Calculated properties

crystal  space group  system  theory  remark  formation energy from the elements [eV/atom]
Na4BaS2I2  P4/mmm  -  DFT-PBEsol  -  -1.32
TiFeCoNi  Pmm2  -  MACE-MPA-0 (machine-learned potential)  -  -0.19
ordered Mg₀.₅Zn₀.₅Se₀.₇₅Te₀.₂₅  P3m1  -  DFT-PBE  -  -0.85
Hf₂Mo₃C₅  R3̄m  -  DFT-PBE  doubtful: it includes the strain energy of another functional's geometry  -0.38
ScGe2SbS5  P3m1  -  PET-OMAD-S (machine-learned potential)  doubtful: it includes the strain energy of another functional's geometry  -0.71
ordered Ta₀.₅Nb₀.₅Cr₂  F4̄3m  -  SevenNet-0 (machine-learned potential)  -  -0.20
GaAlInP3  Cm  -  DFT-PBEsol  -  -0.38
Ti7Cu3Al4  P4mm  -  DFT-PBE  -  -0.27
In4GaPAs4  I4mm  -  SevenNet-l3i5 (machine-learned potential)  -  -0.04
Cd3B2Ge3C2  P-6m2  -  DFT-PBE  -  0.88
TaWRu₃Co₃  P4mm  -  MACE-MPA-0 (machine-learned potential)  -  -0.09
ordered PtS₀.₇₅Se₁.₂₅  P3m1  P3m1 order with 38% unlike pairs  r2SCAN+D3(BJ)  -  -0.45